First-principles data

Compound, System, Method, d_min(C_ads-Cu_surf) [Å]
C2H4(ads) on clean Cu(100), "molecular adsorption, coverage 0.99 nm⁻²", RPBE, 2.32